{"compound": "Ni5AuSn6", "space_group": "R-3", "system": "at 4 GPa", "method": "DFT-r2SCAN", "density of states within about 0.4 eV of the Fermi level [states/eV per atom]": 0.436}